Task: estimate the DFT (r2SCAN) result for AuPd in No. 129.
Answer: average electron speed at the Fermi level 4.231 10⁵ m/s